compound; system; method; remark; energy of the +1/0 transition level relative to the valence-band edge of Al0.25Ga0.75N [eV]
a Ga vacancy near the interface of Si3N4 on the polar faces of Al0.25Ga0.75N; 3.2 Å into the Al0.25Ga0.75N from interface 1, the metal face, (0001), of Al0.25Ga0.75N against Si3N4, at a site bonded to 4 N; TASK; "one site in one model; a metastable level in HSE06; a broken-symmetry spin state; the same calculation in HSE06 missed its lab check"; 0.29